Computed values

| Formula | Space group | System | Method | Remark | ⁹¹Zr isotropic hyperfine coupling constant [MHz] |
|---|---|---|---|---|---|
| monoclinic ZrO$_2$ | - | N–F complex (NO–FO), charge -1, spin 1/2, on the O site with 4 Zr at a mean 2.21 Å and the O site with 3 Zr at a mean 2.09 Å, about C1 symmetry, nucleus: Zr with 7 O at 2.08 to 2.26 Å, 3.24 Å from the atom with the most spin | hybrid DFT (HSE06) | hardly checked against measurements for such a metal; much of the isotropic part may be the PAW potential's error; the isotropic part is numerically unsure by about 3 MHz; the orbital term is left out, and may be large; the isotropic part lacks core polarization | 33.2 |
| HfZrO$_4$ | Pc | N–Al complex (NO–AlZr), polar orthorhombic phase, Hf and Zr in alternate (001) planes, charge +1, spin 1/2, on the O site with 1 Hf and 2 Zr at a mean 2.11 Å, about C1 symmetry, nucleus: Zr with 7 O at 2.09 to 2.31 Å, 3.13 Å from the atom with the most spin | r2SCAN on HSE06 geometries | the isotropic part is numerically unsure by about 3 MHz; the isotropic part lacks core polarization; in a test radical the isotropic part was over 25% off the all-electron value | -15.5 |